First-principles data

Compound & Symmetry & Method & Result \\
\hline
YHf₅N₆ & No. 12 & r2SCAN & Drude plasma energy ħΩ_p 7.19 eV; Fermi-surface rms average of v_F 9.20 ×10⁵ m/s; ρλ 9.23 ×10⁻¹⁶ Ω m²; minimum plasma energy ħω_p 6.93 eV; maximum Drude plasma frequency 7.61 eV; ρ × λ (best axis) 8.40 ×10⁻¹⁶ Ω m² \\
ordered YCuSn₀.₅Si₀.₅ & No. 187 & r2SCAN & Drude plasma energy ħΩ_p 2.91 eV; Fermi-surface rms average of v_F 4.45 ×10⁵ m/s; ρλ 30.1 ×10⁻¹⁶ Ω m²; minimum plasma energy ħω_p 1.66 eV; maximum Drude plasma frequency 3.36 eV; ρ × λ (best axis) 22.3 ×10⁻¹⁶ Ω m² \\
Ca₂Au₃ZnAl₄ & No. 115 & r2SCAN & Drude plasma energy ħΩ_p 5.61 eV; Fermi-surface rms average of v_F 7.70 ×10⁵ m/s; ρλ 12.3 ×10⁻¹⁶ Ω m²; minimum plasma energy ħω_p 4.46 eV; maximum Drude plasma frequency 6.10 eV; ρ × λ (best axis) 10.3 ×10⁻¹⁶ Ω m² \\
Ca₃Ag₂In & No. 65 & r2SCAN & Drude plasma energy ħΩ_p 4.29 eV; Fermi-surface rms average of v_F 6.20 ×10⁵ m/s; ρλ 18.2 ×10⁻¹⁶ Ω m²; minimum plasma energy ħω_p 3.58 eV; maximum Drude plasma frequency 5.30 eV; ρ × λ (best axis) 12.8 ×10⁻¹⁶ Ω m² \\
Ce₃TiSb₅ & No. 193 & r²SCAN+rVV10 & Drude plasma energy ħΩ_p 2.76 eV; Fermi-surface rms average of v_F 3.61 ×10⁵ m/s; ρλ 29.4 ×10⁻¹⁶ Ω m²; minimum plasma energy ħω_p 1.73 eV; maximum Drude plasma frequency 4.11 eV; ρ × λ (best axis) 15.3 ×10⁻¹⁶ Ω m² \\
Hf₂NbC₂ & No. 15 & r2SCAN & Drude plasma energy ħΩ_p 3.61 eV; Fermi-surface rms average of v_F 4.49 ×10⁵ m/s; ρλ 17.8 ×10⁻¹⁶ Ω m²; minimum plasma energy ħω_p 3.09 eV; maximum Drude plasma frequency 4.21 eV; ρ × λ (best axis) 13.7 ×10⁻¹⁶ Ω m² \\
CeNi2Al3 & P6/mmm & r2SCAN & Drude plasma energy ħΩ_p 3.36 eV; Fermi-surface rms average of v_F 3.35 ×10⁵ m/s; ρλ 16.7 ×10⁻¹⁶ Ω m²; minimum plasma energy ħω_p 3.14 eV; maximum Drude plasma frequency 3.75 eV; ρ × λ (best axis) 16.2 ×10⁻¹⁶ Ω m² \\
Ca₂CuAu₆ & No. 164 & r2SCAN & Drude plasma energy ħΩ_p 5.32 eV; Fermi-surface rms average of v_F 7.44 ×10⁵ m/s; ρλ 14.0 ×10⁻¹⁶ Ω m²; minimum plasma energy ħω_p 4.73 eV; maximum Drude plasma frequency 5.60 eV; ρ × λ (best axis) 12.6 ×10⁻¹⁶ Ω m² \\
LaRhZnGe₂ & No. 119 & r2SCAN & Drude plasma energy ħΩ_p 3.71 eV; Fermi-surface rms average of v_F 4.63 ×10⁵ m/s; ρλ 17.6 ×10⁻¹⁶ Ω m²; minimum plasma energy ħω_p 3.52 eV; maximum Drude plasma frequency 4.07 eV; ρ × λ (best axis) 14.3 ×10⁻¹⁶ Ω m² \\
ordered ZrCuGe₀.₅Si₀.₅As & No. 115 & r2SCAN & Drude plasma energy ħΩ_p 3.18 eV; Fermi-surface rms average of v_F 6.75 ×10⁵ m/s; ρλ 34.5 ×10⁻¹⁶ Ω m²; minimum plasma energy ħω_p 1.95 eV; maximum Drude plasma frequency 3.65 eV; ρ × λ (best axis) 27.5 ×10⁻¹⁶ Ω m² \\
Sc₆In₂O & No. 225 & r2SCAN & Drude plasma energy ħΩ_p 2.06 eV; Fermi-surface rms average of v_F 2.11 ×10⁵ m/s; ρλ 26.1 ×10⁻¹⁶ Ω m²; spin polarization P of the electric current 46 % \\
Ni₅Ir₂Zn & No. 42 & r2SCAN & Drude plasma energy ħΩ_p 4.28 eV; Fermi-surface rms average of v_F 2.71 ×10⁵ m/s; ρλ 9.19 ×10⁻¹⁶ Ω m²; minimum plasma energy ħω_p 3.73 eV; maximum Drude plasma frequency 4.92 eV; ρ × λ (best axis) 7.08 ×10⁻¹⁶ Ω m² \\
ordered CoIn₀.₅Ga₀.₅ & No. 123 & r2SCAN & Drude plasma energy ħΩ_p 3.21 eV; Fermi-surface rms average of v_F 3.46 ×10⁵ m/s; ρλ 18.6 ×10⁻¹⁶ Ω m²; minimum plasma energy ħω_p 3.01 eV; maximum Drude plasma frequency 3.31 eV; ρ × λ (best axis) 17.7 ×10⁻¹⁶ Ω m² \\
Sc₂Mn₂Ni₁₅ & No. 166 & r2SCAN & Drude plasma energy ħΩ_p 3.29 eV; Fermi-surface rms average of v_F 2.39 ×10⁵ m/s; ρλ 14.1 ×10⁻¹⁶ Ω m²; minimum plasma energy ħω_p 3.11 eV; maximum Drude plasma frequency 3.63 eV; ρ × λ (best axis) 11.5 ×10⁻¹⁶ Ω m² \\
V₄Cr₃ & No. 166 & r2SCAN & Drude plasma energy ħΩ_p 4.56 eV; Fermi-surface rms average of v_F 3.35 ×10⁵ m/s; ρλ 8.87 ×10⁻¹⁶ Ω m²; minimum plasma energy ħω_p 4.33 eV; maximum Drude plasma frequency 4.98 eV; ρ × λ (best axis) 7.71 ×10⁻¹⁶ Ω m² \\
SrNi₂Ge & No. 194 & r2SCAN & Drude plasma energy ħΩ_p 5.29 eV; Fermi-surface rms average of v_F 6.09 ×10⁵ m/s; ρλ 11.0 ×10⁻¹⁶ Ω m²; minimum plasma energy ħω_p 1.66 eV; maximum Drude plasma frequency 6.37 eV; ρ × λ (best axis) 7.69 ×10⁻¹⁶ Ω m² \\
Ca₂Pd & No. 140 & r2SCAN & Drude plasma energy ħΩ_p 3.50 eV; Fermi-surface rms average of v_F 4.62 ×10⁵ m/s; ρλ 20.7 ×10⁻¹⁶ Ω m²; minimum plasma energy ħω_p 3.17 eV; maximum Drude plasma frequency 4.07 eV; ρ × λ (best axis) 16.4 ×10⁻¹⁶ Ω m² \\
La2CuGa & Pmmn & r2SCAN & Drude plasma energy ħΩ_p 2.27 eV; Fermi-surface rms average of v_F 2.93 ×10⁵ m/s; ρλ 31.1 ×10⁻¹⁶ Ω m²; minimum plasma energy ħω_p 2.11 eV; maximum Drude plasma frequency 2.48 eV; ρ × λ (best axis) 28.4 ×10⁻¹⁶ Ω m² \\
CrAlSi & No. 43 & r2SCAN & Drude plasma energy ħΩ_p 2.71 eV; Fermi-surface rms average of v_F 4.14 ×10⁵ m/s; ρλ 30.1 ×10⁻¹⁶ Ω m²; minimum plasma energy ħω_p 2.65 eV; maximum Drude plasma frequency 2.74 eV; ρ × λ (best axis) 27.3 ×10⁻¹⁶ Ω m² \\
V₂RuPd₆ & No. 12 & r2SCAN & Drude plasma energy ħΩ_p 3.61 eV; Fermi-surface rms average of v_F 2.82 ×10⁵ m/s; ρλ 12.1 ×10⁻¹⁶ Ω m²; minimum plasma energy ħω_p 3.41 eV; maximum Drude plasma frequency 3.78 eV; ρ × λ (best axis) 11.2 ×10⁻¹⁶ Ω m² \\
Sc₅Ni₄Ag & No. 123 & r2SCAN & Drude plasma energy ħΩ_p 5.68 eV; Fermi-surface rms average of v_F 5.27 ×10⁵ m/s; ρλ 8.32 ×10⁻¹⁶ Ω m²; minimum plasma energy ħω_p 5.50 eV; maximum Drude plasma frequency 5.76 eV; ρ × λ (best axis) 8.32 ×10⁻¹⁶ Ω m² \\
CsCl-type MnRh & - & r2SCAN & Drude plasma energy ħΩ_p 3.88 eV; Fermi-surface rms average of v_F 3.07 ×10⁵ m/s; ρλ 11.3 ×10⁻¹⁶ Ω m² \\
Y₃Ni₂Ge₄ & No. 12 & r2SCAN & Drude plasma energy ħΩ_p 2.89 eV; Fermi-surface rms average of v_F 3.71 ×10⁵ m/s; ρλ 23.4 ×10⁻¹⁶ Ω m²; minimum plasma energy ħω_p 2.05 eV; maximum Drude plasma frequency 3.34 eV; ρ × λ (best axis) 19.0 ×10⁻¹⁶ Ω m² \\
WRh₃Zn₂ & No. 123 & r2SCAN & Drude plasma energy ħΩ_p 6.00 eV; Fermi-surface rms average of v_F 5.83 ×10⁵ m/s; ρλ 8.67 ×10⁻¹⁶ Ω m²; minimum plasma energy ħω_p 4.61 eV; maximum Drude plasma frequency 6.58 eV; ρ × λ (best axis) 7.11 ×10⁻¹⁶ Ω m² \\